We ran PBEsol on HSE06 geometries on Zr on Hf's site next to interstitial N in monoclinic HfO2 (P21/c) (charge 0, spin 1/2, about C1 symmetry, nucleus: O with 3 Hf at 2.04 to 2.15 Å, 2.51 Å from the atom with the most spin) (remark: this charge is never the stable one) and found that its isotropic ¹⁷O hyperfine coupling a is -11.4 MHz, its axial ¹⁷O hyperfine coupling b (A∥ = a + 2b) is -10.4 MHz, its quadrupole coupling eQVzz/h of ¹⁷O is 0.51 MHz and its net spin on the atom (in its Voronoi cell) is 0.064 electrons.